We ran SevenNet-0 (machine-learned potential) on AuCu3Sn4 (P2/m) and found that its lowest zone-center optical phonon frequency (negative if imaginary) is 27.93 cm-1.

When GaIn2ScO6 (R3, rhombohedral) (-1% uniaxial strain along [1-100]) is calculated with PBEsol, the effective mass of electrons is 0.28 m_0.